First-principles data

- In-Ga-O in the amorphous phase (In:Ga at. ratio 1:5), Ga atom (neighbours O at 1.79, 1.85, 1.86 and 1.96 Å; nearest metal Ga at 2.90 Å; 1.8 Å from the defect) at an O vacancy (charge +2; the missing O was bonded to 3 Ga; nearest metals Ga at 1.8 Å, Ga at 2.0 Å, Ga at 2.3 Å, Ga at 2.5 Å and Ga at 3.2 Å): r²SCAN (remark: not checked against measurements; a learned potential made the glass; includes a lasting rearrangement of the glass; without the cell's charged background, about 0.2 eV higher per unit of positive charge; with the core hole its sign may differ) initial-state Ga 1s binding energy relative to the average for gallium in the defect-free film 0.53 eV, initial-state gallium 1s core-electron binding energy minus that of the same atom without the defect 0.61 eV